[HSE06 (relaxed in HSE06)] oxygen interstitial (O_i) in amorphous In-Ga oxide with In:Ga = 3:1, at a site where it rests at charge 0 as a peroxide ion, with O bonded to Ga at 2.07 Å, In at 2.25 Å, In at 2.61 Å, and O bonded to In at 2.05 Å, In at 2.19 Å, Fermi level at the conduction band minimum, against ½O2 (remark: a learned potential made the glass; not checked against measurements, and a related check on crystals missed; one site in one model): charged-state formation energy (q = 0) = 1.04 eV, charged-state formation energy (q = -1) = 0.69 eV, charged-state formation energy (q = -2) = 0.00 eV
[LAK on r2SCAN geometries] amorphous InGaZnO4, Ga atom (bonded to 4 O; 3.43 Å from the defect) at an O vacancy holding two H (charge 0; as two H on metals; the missing O was bonded to 1 In, 1 Ga and 1 Zn; nearest metals Ga at 1.8 Å, Zn at 2.2 Å, In at 2.3 Å, Zn at 2.8 Å and Ga at 3.6 Å) (remark: such values missed their lab check; a learned potential made the glass; includes a lasting rearrangement of the glass; the sign means little, as η is near 1): quadrupole interaction constant C_Q of the ⁷¹Ga nucleus = -13.3 MHz